First-principles data

Task: estimate the RPBE on r²SCAN+rVV10 geometries result for ferroelectric orthorhombic (Pca2_1) Hf0.5Zr0.5O2(001) sandwiched between RuAl(110) electrodes under short-circuit conditions (8-cation-plane ordered film, CsCl-type RuAl strained to the film lattice, abrupt single-domain model, cubic fluorite as the zero of polarization, 1/2 O added for every outermost cation at the top interface, P directed away from it) (remark: not checked against measurements; includes any change in the interface's reconstruction).
Answer: uncorrected ΔEox (stoichiometric → oxidised interface, vs. O2 at 0 K) -2.77 eV per O added